First-principles data

| compound | space group | case | functional | remark | result |
|---|---|---|---|---|---|
| InGaSTe | P-3m1, No. 164 | free-standing 2D crystal, 3-layer slab | MACE-MPA-0+D3(BJ) (machine-learned potential) | - | cleavage energy 0.36 J/m² |
| Pd2SeS3 | Pc, No. 7 | - | PBEsol+DMFT | - | largest lasting moment of a d shell in the paramagnet 0.000 μB; largest instantaneous moment of a d shell 0.832 μB |
| Heusler VCo2Ga | - | (110) slab, 6.0-Å-thick slab | r2SCAN meta-GGA | doubtful | surface energy 2.47 J/m² |
| OsCd2C6N6 | P-31m, No. 162 | neutral cadmium-site vacancy, supercell size: 30 atoms | r2SCAN meta-GGA | - | mean outward shift of the defect site's first shell of neighbours 0.185 Å; largest shift of a host atom 0.219 Å |